{"compound": "monoclinic HfO2", "space_group": "P21/c, monoclinic", "system": "fluorine–hydrogen defect pair (F_i–H_i), total magnetization (μB): 1 for q = -1, 0 for q = -2, metastable minimum for q = -2", "method": "DFT-HSE06", "remark": "one charge is never the lowest (negative U); the pair isn't bound at some charges; one charge would lose its carrier to a band", "mass-weighted lattice relaxation ΔQ between the -1 and -2 charge states [amu^½ Å]": 2.12, "maximum atomic displacement between charge states -1 and -2 [Å]": 0.13}